DFT results

| crystal | symmetry | method | bulk modulus [GPa] |
|---|---|---|---|
| Ni6Fe5Mn | C2/m | PET-OMat-S (machine-learned potential) | 152 |